AgCuCoAl (F-43m, cubic), at 10 GPa by DFT-PBEsol (remark: doubtful) → spin polarisation near the Fermi level 2.31 %, largest spin moment on one atom 0.355 μB
Cr3V2N5 (R-3m, rhombohedral), at 15 GPa by DFT-PBEsol → spin polarisation near the Fermi level 3.95 %, largest spin moment on one atom 2.115 μB
Sr2ZrRuO6 (P4/mmm, tetragonal) by DFT-PBEsol → spin polarisation near the Fermi level -27.56 %, largest spin moment on one atom 1.324 μB
MoCoSi (F-43m) by DFT-PBE (remark: doubtful) → spin polarisation near the Fermi level 46.61 %